Calculated properties

According to DD-PBE0 on HSE06 geometries, the gallium–calcium complex (Ga_Al–Ca_Al) in alpha-Al2O3 (charge 0, spin 1/2, about C1 symmetry, nucleus: O with 2 Al at 1.87 to 1.93 Å, 1 Ga at 1.93 Å and 1 Ca at 2.15 Å, 2.18 Å from the atom with the most spin) has an isotropic ¹⁷O hyperfine constant A_iso of -66.1 MHz, a ¹⁷O anisotropic HFCC A_aniso (A∥ = A_iso + 2A_aniso) of -61.0 MHz, a C_Q(¹⁷O) of -5.35 MHz and a Voronoi spin population of the atom of 0.359 electrons. At the DD-r2SCAN level, As on Ga's site in zinc-blende GaP [F-43m] (net spin 1 μB at charge +1 and 0 μB at charge 0) shows a mass-weighted atomic displacement between the relaxed +1 and 0 charge states of 1.32 amu^½ Å and a maximum displacement of any atom between the q = +1 and q = 0 geometries of 0.08 Å. According to r2SCAN, an In atom (bonded to 5 O and 1 H; to 6 O without the defect; 1.85 Å from the defect) at an O vacancy with one H 2.3 Å away (charge -1; as H on metal; the missing O was bonded to 1 In, 2 Ga and 1 Zn; the metals nearest to the vacant site are Ga at 1.6 Å, In at 1.7 Å, Ga at 2.5 Å, Zn at 2.6 Å and In at 3.7 Å) in amorphous In-Ga-Zn-O (In:Ga:Zn = 1:2:1) (remark: not checked against measurements; a learned potential made the glass; metals trap two of the electrons, and in HSE06 such forms are almost never as stable as charge +1; without the cell's charged background, about 0.2 eV higher per unit of positive charge; with the core hole its sign may differ) has an initial-state In 1s binding energy relative to the average for indium in the defect-free film of -0.05 eV and an initial-state ΔBE(In 1s) vs. the same atom without the defect of -0.33 eV. At the HSE06 on r2SCAN geometries level, an O atom (bonded to 4 In; 2.78 Å from the defect) at interstitial H (charge +1; as a hydroxyl; nearest metals Zn at 2.5 Å, In at 2.7 Å, In at 2.8 Å, In at 2.8 Å and In at 3.4 Å) in amorphous In-Ga-Zn-O (In:Ga:Zn = 10:1:1) (remark: such values missed their lab check; a learned potential made the glass) shows a ¹⁷O quadrupolar coupling constant C_Q of 3.26 MHz.